Calculated properties

Compound  Symmetry  System  Functional  Result
CaMnRhP2  #119  -  DFT (PBEsol)  wavenumber of the lowest-lying optical phonon at the Brillouin zone centre (negative if imaginary) 182.5 1/cm
BaAs2P  C2/m  -  r2SCAN meta-GGA  wavenumber of the lowest-lying optical phonon at the Brillouin zone centre (negative if imaginary) 55.14 1/cm
Hg3ZnTe4  Amm2  at 1 GPa  SOGGA11  wavenumber of the lowest-lying optical phonon at the Brillouin zone centre (negative if imaginary) 19.70 1/cm
CdTe  -  +4.5% [001]/[110] shear strain  optB88-vdW  wavenumber of the lowest-lying optical phonon at the Brillouin zone centre (negative if imaginary) 131.8 1/cm
Hg2GeTe4  #82  +1.12% [001]/[100] shear strain  MACE-MPA-0+D3(BJ) (machine-learned potential)  wavenumber of the lowest-lying optical phonon at the Brillouin zone centre (negative if imaginary) 31.60 1/cm
Cs2Li3I5  C2/m  at 8 GPa  r2SCAN meta-GGA  wavenumber of the lowest-lying optical phonon at the Brillouin zone centre (negative if imaginary) 47.47 1/cm; mean electronic dielectric constant ε∞ 3.857; directionally averaged long-wavelength refractive index 1.964
BaGeAs2O8  #12  ε_biax = +1% in the (001) plane, all other strains zero  DFT (PBEsol)  wavenumber of the lowest-lying optical phonon at the Brillouin zone centre (negative if imaginary) 47.82 1/cm
In2Al3N5  R3m  -  DFT (PBEsol)  wavenumber of the lowest-lying optical phonon at the Brillouin zone centre (negative if imaginary) 61.08 1/cm; average lattice thermal conductivity at 300 K 69.09 W/m-K; κL perpendicular to c at 300 K 86.97 W/m-K; Tr(κL)/3 at 300 K with zero isotopic mass variance 69.57 W/m-K
SrMgCu2Hg2  P-3m1  -  DFT-LDA  wavenumber of the lowest-lying optical phonon at the Brillouin zone centre (negative if imaginary) 54.10 1/cm
ZnTe  #181  ε_[0001] = +0.75%, uniaxial  DFT (PBEsol)  wavenumber of the lowest-lying optical phonon at the Brillouin zone centre (negative if imaginary) 43.29 1/cm
Na2HgSiS4  I-42m  -3% uniaxial strain along [110]  HISS  wavenumber of the lowest-lying optical phonon at the Brillouin zone centre (negative if imaginary) 47.44 1/cm
W3Mo5  P4/mmm  -  HSE06 hybrid DFT  wavenumber of the lowest-lying optical phonon at the Brillouin zone centre (negative if imaginary) 77.07 1/cm
CTe2  #205  -  MACE-MPA-0+D3(BJ) (machine-learned potential)  wavenumber of the lowest-lying optical phonon at the Brillouin zone centre (negative if imaginary) -58.81 1/cm
W4MoAl  P4/mmm  -  HSE06 hybrid DFT  wavenumber of the lowest-lying optical phonon at the Brillouin zone centre (negative if imaginary) 71.10 1/cm
HgZn3S2Se2  #156  -  r2SCAN meta-GGA  wavenumber of the lowest-lying optical phonon at the Brillouin zone centre (negative if imaginary) 26.82 1/cm; κL perpendicular to c at 300 K 3.182 W/m-K
Li2Tl2STe3  #5  ε_biax = +1% in the (001) plane, all other strains zero  MACE-MPA-0 (machine-learned potential)  wavenumber of the lowest-lying optical phonon at the Brillouin zone centre (negative if imaginary) 35.00 1/cm
Cd2Zn4S3Se3  #156  +0.5% (10-10) biaxial strain  r2SCAN meta-GGA  wavenumber of the lowest-lying optical phonon at the Brillouin zone centre (negative if imaginary) 27.74 1/cm
SiGe  #69  at 1 GPa  GFN1-xTB (tight binding)  wavenumber of the lowest-lying optical phonon at the Brillouin zone centre (negative if imaginary) 82.78 1/cm
Nb3Mo3Pt2  #155  -  r2SCAN meta-GGA  wavenumber of the lowest-lying optical phonon at the Brillouin zone centre (negative if imaginary) 75.74 1/cm
BaSrS2O6  R-3  -  DFT (PBEsol)  wavenumber of the lowest-lying optical phonon at the Brillouin zone centre (negative if imaginary) 27.95 1/cm; mean electronic dielectric constant ε∞ 2.963; directionally averaged long-wavelength refractive index 1.722; birefringence Δn (ne − no) -0.086
VRu2  Immm  +1.6% biaxial strain in the (100) plane  MACE-MPA-0 (machine-learned potential)  wavenumber of the lowest-lying optical phonon at the Brillouin zone centre (negative if imaginary) 38.42 1/cm
Cd6MgS7  #160  -  r2SCAN meta-GGA  wavenumber of the lowest-lying optical phonon at the Brillouin zone centre (negative if imaginary) 23.13 1/cm
TaCoGe  #129  -  r2SCAN meta-GGA  wavenumber of the lowest-lying optical phonon at the Brillouin zone centre (negative if imaginary) 91.98 1/cm
CaZnP  #12  under uniaxial strain of +3% in the [010] direction, other dimensions fixed  HSE12s  wavenumber of the lowest-lying optical phonon at the Brillouin zone centre (negative if imaginary) 122.3 1/cm
WPd4  #87  -  MACE-MPA-0 (machine-learned potential)  wavenumber of the lowest-lying optical phonon at the Brillouin zone centre (negative if imaginary) 95.08 1/cm
L12 TiPd3  -  +0.75% (111) biaxial strain  SevenNet-l3i5 (machine-learned potential)  wavenumber of the lowest-lying optical phonon at the Brillouin zone centre (negative if imaginary) 21.06 1/cm
D022 VPt3  I4/mmm  +1% biaxial strain in the (100) plane  MACE-MPA-0 (machine-learned potential)  wavenumber of the lowest-lying optical phonon at the Brillouin zone centre (negative if imaginary) 91.32 1/cm
Y6WO12  #148  -3% (11-20) biaxial strain  DFT (PBEsol)  wavenumber of the lowest-lying optical phonon at the Brillouin zone centre (negative if imaginary) 103.7 1/cm; mean electronic dielectric constant ε∞ 4.673; directionally averaged long-wavelength refractive index 2.162
MgSn3Se4  Cmmm  -  PET-OMat-S (machine-learned potential)  wavenumber of the lowest-lying optical phonon at the Brillouin zone centre (negative if imaginary) 29.13 1/cm
TaWTi2C4  R3m  -  r2SCAN meta-GGA  wavenumber of the lowest-lying optical phonon at the Brillouin zone centre (negative if imaginary) 83.39 1/cm
Ti  P6/mmm  +1.2% uniaxial strain along [1-100]  DFT (PBEsol)  wavenumber of the lowest-lying optical phonon at the Brillouin zone centre (negative if imaginary) 140.4 1/cm
stannite-type Cu2MgSnSe4  -  -  r2SCAN meta-GGA  wavenumber of the lowest-lying optical phonon at the Brillouin zone centre (negative if imaginary) 57.20 1/cm